Crystal  Space group  Case  Functional  Remark  Electron band mass [m0]
triclinic Li₂ZnBr₂I₂  P1, triclinic  +2% axial strain in the [010] direction  GLLB-SC  -  0.50
rhombohedral ScAl₂CNO  R3̄m, rhombohedral  -  PBEsol  doubtful: the gap is so narrow that the bands may be inverted  0.59